GGA-PBEsol gives CaHg3STe3 (Amm2) a calculated band gap E_g of 0.0 eV.